{"formula": "trigonal GaCu4Pd7(10-10) slab", "sg": "P-3m1", "case": "film 7.3 angstroms in thickness", "xc": "r²SCAN", "surface energy [J/m2]": 1.60}
{"formula": "trigonal Co2RhMo(11-20) slab", "sg": "P3m1", "case": "film 8.0 angstroms in thickness", "xc": "r²SCAN", "surface energy [J/m2]": 2.33}
{"formula": "triclinic CuMg2As2O8(001) slab", "sg": "P-1", "case": "film 18.6 angstroms in thickness", "xc": "HSE06", "surface energy [J/m2]": 0.43}
{"formula": "monoclinic FeAs4(001) slab", "sg": "C2/m", "case": "film 4.6 angstroms in thickness", "xc": "PBEsol", "surface energy [J/m2]": 1.04}
{"formula": "hexagonal MoZnN2(11-20) slab", "sg": "P6_3/mmc", "case": "film 7.2 angstroms in thickness", "xc": "MACE-MPA-0 (machine-learned potential)", "surface energy [J/m2]": 1.29}
{"formula": "alpha-TeO2(100) slab", "case": "film 12.1 angstroms in thickness", "xc": "r²SCAN", "surface energy [J/m2]": 0.46}
{"formula": "monoclinic Rb2P2MnS6(010) slab", "sg": "P2_1/c", "case": "film 12.2 angstroms in thickness", "xc": "MACE-MPA-0 (machine-learned potential)", "surface energy [J/m2]": 0.14}
{"formula": "tetragonal SrLi2GeS4(100) slab", "sg": "I-42m", "case": "film 13.0 angstroms in thickness", "xc": "SOGGA", "remark": "doubtful: it includes the strain energy of another functional's geometry", "surface energy [J/m2]": 0.49}